DFT results

We ran r2SCAN+rVV10 on substitutional Cu on the Ni site (CuNi) in NiTiO3 (R3c) (1 of 8 replaced) (remark: not the ground state; doubtful: the cell isn't fully relaxed) and found that its substitution energy E_sub is 1.53 eV.

We ran r²SCAN on substitutional I on the Se site (ISe) in wurtzite MgSe (P63mc) (1 of 36 replaced) and found that its substitution energy E_sub is 2.73 eV.

When Hf substituting for V in Nb2VMo (F-43m) (1 in 8) is calculated with MACE-MPA-0 (machine-learned potential), the substitution energy E_sub is 0.29 eV.

We ran PET-OMat-S (machine-learned potential) on Bi substituting for Cu in stannite Cu2HgGeS4 (I-42m) (1 in 8) and found that its substitution energy E_sub is 2.31 eV.

When Cd substituting for In (site 1 of 2) in In2Ga2SeTe3 (P3m1) (1 in 8) is calculated with HSE06+D3(BJ) (remark: doubtful: it includes the strain energy of another functional's geometry), the substitution energy E_sub is 0.84 eV.

We ran HSE on substitutional Sn on the Ga site (SnGa) in Pt2Ga2Al (P-3m1) (1 of 18 replaced) and found that its substitution energy E_sub is 0.71 eV.

We ran r2SCAN+D3(BJ)-ATM+SOC on Hg substituting for Ag in La2Ag2O5 (C2/m) (1 in 8) (remark: doubtful: it includes the strain energy of another functional's geometry) and found that its substitution energy E_sub is -0.11 eV.

When substitutional Ge on the As site (GeAs) (site 2 of 2) in Ti3Ni4As4 (I-42m) (1 of 12 replaced) is calculated with r²SCAN, the substitution energy E_sub is 1.08 eV.

When substitutional Al on the Cd site (AlCd) in Rb2CaCdF6 (Fm-3m) (1 of 4 replaced) is calculated with PET-OMat-S (machine-learned potential), the substitution energy E_sub is -3.42 eV.

When substitutional N on the C site (NC) (next to 6 Ta) in Zr2Ta2MoC5 (C2/m) (1 of 15 replaced) is calculated with GGA-PBEsol, the substitution energy E_sub is -1.05 eV.

We ran HSE on substitutional Te on the As site (TeAs) in chalcopyrite CdGeAs2 (1 of 16 replaced) (remark: doubtful: it includes the strain energy of another functional's geometry) and found that its substitution energy E_sub is 0.85 eV.

We ran r2SCAN+rVV10 on substitutional As on the Si site (AsSi) in ZrCoSi (P4/nmm) (1 of 8 replaced) and found that its substitution energy E_sub is -0.29 eV.

When substitutional Al on the Tl site (AlTl) in Li2AgTlCl6 (R3) (1 of 4 replaced) is calculated with r2SCAN+rVV10, the substitution energy E_sub is -3.42 eV.

When Rh substituting for Sr in infinite-layer SrCuO2 (P4/mmm) (1 in 8) is calculated with r2SCAN+D3(BJ), the substitution energy E_sub is 6.60 eV.

When Al substituting for Ge (next to 6 Se) in Sn2Ge2SSe7 (P1) (1 in 4) is calculated with rVV10 (remark: doubtful: it relaxed to a cell whose proportions differ from the given one's by over 8%), the substitution energy E_sub is -1.37 eV.

When Lu substituting for Ba in Ba3NiO4 (R-3c) (1 in 12) is calculated with HSE, the substitution energy E_sub is -1.16 eV.

We ran r²SCAN on substitutional Ni on the Pt site (NiPt) in Cu3Au-type MnPt3 (1 of 24 replaced) (remark: doubtful: it includes the strain energy of another functional's geometry) and found that its substitution energy E_sub is 0.30 eV.

We ran mBEEF on substitutional Sn on the Cu site (SnCu) in cuprite Cu2O (1 of 16 replaced) (remark: doubtful: it includes the strain energy of another functional's geometry) and found that its substitution energy E_sub is 0.62 eV.

We ran PET-OMAD-S (machine-learned potential) on substitutional Li on the Cu site (LiCu) (site 3 of 3) in Sr2LaCu9 (C2/m) (1 of 27 replaced) and found that its substitution energy E_sub is 0.01 eV.

When substitutional Au on the Cu site (AuCu) in YCu2Zn3 (P6/mmm) (1 of 12 replaced) is calculated with HSE, the substitution energy E_sub is -0.65 eV.

We ran PET-MAD-S 1.6 (machine-learned potential) on substitutional Mg on the Ag site (MgAg) in Pd5AgSi (P4/mmm) (1 of 4 replaced) and found that its substitution energy E_sub is -1.89 eV.

When substitutional Sc on the Zr site (ScZr) (site 4 of 6) in Zr10IrSb5 (C2) (1 of 20 replaced) is calculated with PET-MAD-S 1.6 (machine-learned potential), the substitution energy E_sub is -0.18 eV.

We ran SevenNet-0 (machine-learned potential) on substitutional Ag on the Se site (AgSe) (site 2 of 2) in β-SeO2 (Pmc21) (1 of 8 replaced) (remark: doubtful: it includes the strain energy of another functional's geometry) and found that its substitution energy E_sub is 2.09 eV.

We ran MACE-MPA-0 (machine-learned potential) on substitutional Ag on the Zn site (AgZn) (next to 4 Al, 4 Ta and 4 Zn) in Ta2Zn3Al3 (Pmmm) (1 of 12 replaced) and found that its substitution energy E_sub is 0.44 eV.

When substitutional Au on the Cd site (AuCd) in cinnabar-type CdTe (1 of 12 replaced) is calculated with r²SCAN (remark: doubtful), the substitution energy E_sub is 1.43 eV.

We ran PET-OMat-S (machine-learned potential) on substitutional Ni on the Rh site (NiRh) in A15 Cr3Rh (1 of 8 replaced) and found that its substitution energy E_sub is 0.17 eV.

When substitutional Zr on the Ti site (ZrTi) (8-fold site) in Ti5Rh3 (P63/mcm) (1 of 20 replaced) is calculated with MS-PBEl (remark: doubtful: it includes the strain energy of another functional's geometry), the substitution energy E_sub is 0.54 eV.

We ran GGA-PBEsol on Ge substituting for In (site 2 of 3) in MgLa2Zn3In4 (C222) (1 in 12) and found that its substitution energy E_sub is 0.11 eV.

We ran PET-OMat-S (machine-learned potential) on Te substituting for Se in PtBi2Se (R-3m) (1 in 7) (remark: doubtful: it relaxed to a cell whose proportions differ from the given one's by over 8%) and found that its substitution energy E_sub is 0.32 eV.

When substitutional Te on the P site (TeP) in BaIr8P4 (P-1) (1 of 8 replaced) is calculated with GGA-PBEsol, the substitution energy E_sub is 2.53 eV.

We ran OFR2 on substitutional Sb on the Ge site (SbGe) in CuAl2-type FeGe2 (1 of 16 replaced) (remark: doubtful: it includes the strain energy of another functional's geometry) and found that its substitution energy E_sub is 0.59 eV.

When I substituting for Te in Zn4Se3Te (Pmm2) (1 in 4) is calculated with r2SCAN+D3(BJ), the substitution energy E_sub is 0.93 eV.